YWB4 in Pbam by r2SCAN meta-GGA -> formation energy -0.64 eV per atom
Hf7O16Y in Fm-3m, No. 225 by r2SCAN0 -> formation energy -3.67 eV per atom